| Formula | Case | Method | Remark | Result |
|---|---|---|---|---|
| NH2-terminated α-cristobalite SiO2(101) at 4.9 NH2 nm⁻² | etch step (*O)3Si(OH) + H2O(g) + H2O(g) → (*O)2Si(OH)2 + *OH + H2O(g) (H2O breaking the Si-O back bond, with a second H2O as the proton's relay), 1.63 nm² cell | HSE06-D3(BJ)//r2SCAN+rVV10 with a ωB97M-V cluster correction | not checked against measurements; the surface is metastable, as it has a lower form | co-adsorption energy of the two reactant molecules (negative if bound) -1.11 eV; reaction energy from separated reactants to separated products 0.58 eV; relative energy of the adsorbed product state (separated reactants = 0) 0.17 eV |
| fluorinated bixbyite Y2O3(111) at 9.3 F/nm² | etch step *YF3 + *O + HF(g) + HF(g) → *YF3-F + *O-H + HF(g) (HF splitting its H-F bond over YF3 and O, with a second HF as the proton's relay), 1.94 nm² cell | RPBE//r2SCAN+rVV10 | not checked against measurements; the surface has many forms, and lower ones may exist | co-adsorption energy of the two reactant molecules (negative if bound) -0.82 eV; reaction energy from separated reactants to separated products 0.74 eV; relative energy of the adsorbed product state (separated reactants = 0) 0.07 eV |
| (100)-oriented Si0.5Ge0.5 with every surface dimer passivated as Si–OH and Ge–H, on alternate sides of the dimer row | etch step (*GeH)(*Si)2Si(OH) + HF(g) + HF(g) → (*GeH)(*Si)SiF(OH) + *SiH + HF(g) (HF breaking the Si-Si back bond, with a second HF as the proton's relay), at the Si that starts bonded to O at 1.66, Si at 2.35, Si at 2.36 and Ge at 2.47 Å, whose 2.35 Å bond breaks, 1.22 nm² cell | RPBE//r2SCAN+rVV10 | not checked against measurements; one random arrangement of the alloy | co-adsorption energy of the two reactant molecules (negative if bound) -0.68 eV; reaction energy from separated reactants to separated products -0.09 eV; ΔE on going from isolated reactants to isolated products at the preferred site among those tested -0.52 eV; relative energy of the adsorbed product state (separated reactants = 0) -0.24 eV |
| hydrogen-terminated germanium (111) with one Ge-H bond per top-layer atom | etch step (*Ge)GeBr3 + HF(g) + H2O(g) → *GeH + GeBr3F(g) + H2O(g) (HF breaking the last Ge-Ge back bond, with H2O as the proton's relay), 1.25 nm² cell | rev-vdW-DF2//r2SCAN+rVV10 | not checked against measurements | co-adsorption energy of the two reactant molecules (negative if bound) -0.84 eV; reaction energy from separated reactants to separated products 0.66 eV; relative energy of the adsorbed product state (separated reactants = 0) 0.15 eV; desorption energy E_des of both gas-phase products 0.51 eV |